Formula, Symmetry, Method, Remark, "E_mix (ref. Al2Te5 and Ga2Te5, both C2/m) [meV atom⁻¹]"
GaAlTe5, P1, r²SCAN0, doubtful: it includes the strain energy of another functional's geometry, 0.415